Formula	Space group	System	Functional	Remark	Highest stable charge q [e]	Lower limit of the stable charge states [e]
ZrO2	Pca21	Cl on O's site, on the 4a site with 3 Zr + 1 O neighbours at a mean 2.23 Å	DD-RSH-CAM	the carriers may be the host's own; a further charge may be stable; this method missed its lab check	1	-1
Pb2ZrTiO6	#160	La_Pb defect, on the 3a site with 9 O neighbours at a mean 2.77 Å	HSE	a lower state may be missing; a further charge may be stable; this method missed its lab check	1	0.00